Calculated properties

| Formula | Symmetry | Case | Theory | Remark | Result |
|---|---|---|---|---|---|
| clean Cu(100) | - | ordered monolayer of the phosphonic acid C6H7O3P (R-PO(OH)2 → RPO3H* + ½ H2, R = phenyl), coverage 4.51 molecules nm⁻², 2 per surface cell | r²SCAN+rVV10 on rev-vdW-DF2 geometries | not checked against measurements | energy change per molecule on reaction of the gas with the uncoated surface (negative if energy is released) -2.34 eV; φ (uncoated substrate) 4.65 eV |
| gaseous isopropoxodimethylaluminium (AlMe2(OiPr)) | - | C atom (bonded to 3 H and C; one of 2 alike), free molecule | HSE06 ΔSCF on r²SCAN+rVV10 geometries | its lab check passed, but lacked some of these elements | C 1s BE (vs. E_vac, one-point calibration to experiment) 290.30 eV; C 1s binding energy shift relative to C bonded to 4 H in gas-phase CH₄ -0.54 eV |
| gas-phase reaction Nb(NMe2)5 + HF → NbF(NMe2)4 + HNMe2 | - | - | CCSD(T)//PBE0-D3(BJ) | not checked against measurements | reaction enthalpy at 298 K -96.7 kJ/mol |
| Σ3 (112)[1-10] symmetric tilt grain boundary in CsCl-type RuAl | - | - | RPBE | not checked against measurements | GB energy 0.557 J/m2 |
| wz-GaN containing compensating V_cation (2.08% of cation sites) and V_N (2.08% of N sites) | - | Ga₄₇N₄₇ cell at its equilibrium lattice parameters | r²SCAN+rVV10 | - | Bader charge of Ga (average) 1.66 e; Bader charge of N (average) -1.66 e |
| amorphous In-Ga-Zn oxide (In:Ga:Zn = 3:2:1) | - | O atom (bonded to 2 In and 1 Ga at 1.88 to 2.24 Å), defect-free, quenched sample 1 | r²SCAN with semicore states | such values missed their lab check; a learned potential made the glass | ¹⁷O QCC (C_Q) 5.30 MHz |
| SiO₂(101) (α-cristobalite, 4.9 single silanols/nm²) | - | band of the O-H stretch of OH bonded to Si (one mode per cell) at the reacting site after the step O-H* + Hf(OMe)4 → O-Hf(OMe)3* + MeOH, cell covering 1.6 square nanometres | DFT-PBEsol | not checked against measurements; the product may have lower forms | surface-normal component of the infrared intensity per cell 6.8 km/mol |
| low-density a-InGaZnO₄ model with ρ = 4.75 g·cm⁻³ | - | O atom (bonded to 2 In and 1 Ga; 2.65 Å from the defect) at an O vacancy (charge +2; the missing O was bonded to 1 In, 1 Ga and 1 Zn; nearest metals In at 2.3 Å, Zn at 2.4 Å, Ga at 2.7 Å, Zn at 2.9 Å and Zn at 3.5 Å) | DFT-r2SCAN | such values missed their lab check; a learned potential made the glass; includes a lasting rearrangement of the glass; the sign means little, as η is near 1 | ¹⁷O QCC (C_Q) -3.67 MHz; EFG tensor asymmetry 0.94 |
| isolated neutral V–Pt diatomic system | - | projectile: V, target: Pt at rest, energy: lab frame, scattering: classical, potential: repulsive part, state: lowest found | scalar-relativistic r²SCAN | not checked against measurements | nuclear stopping cross-section εn at an incident energy of 126 eV 170 eV Å²; nuclear stopping cross-section εn at an incident energy of 378 eV 335 eV Å²; nuclear stopping cross-section εn at an incident energy of 1261 eV 645 eV Å²; nuclear stopping cross-section εn at an incident energy of 3783 eV 1050 eV Å² |
| rutile stannic oxide | P4₂/mnm | manganese interstitial (Mnᵢ) | DFT-HSE06 | this charge state isn't settled | Mn–O nearest-neighbour bond length for charge +4 1.83 Å; Mn–O nearest-neighbour bond length for charge +3 1.83 Å; Mn–O nearest-neighbour bond length for charge +2 1.95 Å |
| polar orthorhombic (Pca21) HfO2 with Gd on 12.5% of the cation sites, Si on 6.25% of the cation sites and compensating vacancies on 3.12% of the O sites | - | stress-free, one quasi-random Hf26Gd4Si2O62 cell | DFT-r2SCAN | not checked against measurements; the polar phase is strongly distorted | bulk modulus (Voigt–Reuss–Hill average) 151 GPa; VRH shear modulus 71 GPa |
| L12 Ga₃Sc | - | - | LAK | not checked against measurements | Fermi surface area (both spin channels included) 31.3 Å⁻²; average Fermi velocity 9.69 ×10⁵ m/s; density of states at the Fermi level 0.406 states/(eV atom) |